Calculated properties

compound & space group & system & functional & share of the lattice thermal conductivity that is tunnelling between modes at 300 K by the Boltzmann equation in r2SCAN, with one element's mass changed [%] & share of the heat-carrying phonons' scattering that is by four-phonon collisions at 300 K by the Boltzmann equation in r2SCAN, with one element's mass changed [%] & free path beyond which half of the heat is carried at 300 K by the Boltzmann equation in r2SCAN, with one element's mass changed [nm] & lattice thermal conductivity along a at 300 K by the Boltzmann equation in r2SCAN, with one element's mass changed [W/(m K)] & lattice thermal conductivity along b at 300 K by the Boltzmann equation in r2SCAN, with one element's mass changed [W/(m K)] & lattice thermal conductivity along c at 300 K by the Boltzmann equation in r2SCAN, with one element's mass changed [W/(m K)] \\
\hline
tetragonal Al2SiTe & I-42d & temperature: 300, mass of: Te, mass: 32.1 & Boltzmann equation in r2SCAN, with Te's mass set to 32.1 & 1.18 & 9.6 & 154.0 & 25.76 & 25.76 & 25.62 \\
Al2SiSe & I-42d & temperature: 300, mass of: Si, mass: 72.6 & Boltzmann equation in r2SCAN, with Si's mass set to 72.6 & 0.98 & 9.8 & 206.7 & 24.72 & 24.72 & 23.48 \\